| Compound | Space group | System | Theory | Average N 1s binding energy in the initial-state approximation [eV] | Initial-state ΔE$_{B}$ of N 1s (max − min over sites) [eV] |
|---|---|---|---|---|---|
| antiperovskite Mn$_{3}$InN | No. 221 | element: N | r²SCAN, initial state alone | 397.57 | 0.00 |